Simulation summary

r2SCAN+rVV10 gives the reaction O-H* + MoCl5 → O-MoCl4* + HCl at a full inhibitor layer of ethanol (bound by EtOH + OH* → C2H5O* + H2O; 3.4 per nm²) on amorphous SiO2 with 4.1 OH per nm² (1.45 nm² cell) (remark: one patch of a glass that a learned potential made; the slab has a lower form) an atoms-in-molecules (AIM) charge of the reacting O atom at the transition state of -1.36 e, an atoms-in-molecules (AIM) charge of the reacting H atom at the transition state of 0.52 e, an atoms-in-molecules (AIM) charge of the reacting Mo atom at the transition state of 2.18 e and an atoms-in-molecules (AIM) charge of the reacting Cl atom at the transition state of -0.46 e.